Within PBEsol ΔSCF on r²SCAN geometries, Sc_{Ga} in monoclinic IGZO (InGaZnO4) [P2/m, monoclinic] (Ga and Zn ordered in rows, charge 0, atom: Ga with 5 O at 1.87 to 2.18 Å, 3.3 Å from the defect) (remark: such values missed their lab check, which had only other elements) is found to have a ΔE_B(Ga 2p) relative to the perfect crystal of -0.06 eV.
Within RPBE//r²SCAN+rVV10, the reaction O(surface) + F2(g) → 2 F(surface) + 1/2 O2(g) on fluorinated wz-ZnO(0001) (initially 5.6 μ-F/nm²) with 1.8 O/nm² replaced at 2 F per O (1.08 nm² slab cell) (remark: not checked against measurements; a rebuilt layer, which a real surface needn't reach; the polar slab has an unscreened field) is found to have a cumulative average reaction energy up to this coverage, starting from zero of -4.34 eV.
Within transition-state theory on optB88-vdW//r²SCAN+rVV10, (1-ethyl-1,4-cyclohexadiene)(ethylbenzene)ruthenium adsorbed on amorphous HfO2 with 6.7 OH per nm² (1.19 nm² cell) (remark: not checked against measurements; crowded by its periodic images; one patch of a glass that a learned potential made) is found to have a molecular desorption activation energy from the local Arrhenius slope at 250 °C of 1.43 eV, a 150 °C rate constant for desorption as the intact molecule, as log10(k/s⁻¹) of 1.8, a 250 °C rate constant for desorption as the intact molecule, as log10(k/s⁻¹) of 5.1, a 350 °C rate constant for desorption as the intact molecule, as log10(k/s⁻¹) of 7.3 and a 450 °C rate constant for desorption as the intact molecule, as log10(k/s⁻¹) of 8.8.
Mn in fcc Rh (at the Σ3 (111)[1-10] coherent twin STGB) (substitutional at Rh site, 1.33 solute atoms/nm²) was studied in r²SCAN, where its closest Mn-Rh approach equals 2.68 Å, its q_Bader(Mn solute) equals 0.90 e, its additional expansion perpendicular to the boundary plane vs. the clean boundary equals 0.00 Å and its magnetic moment of the Mn solute equals 3.63 Bohr magnetons.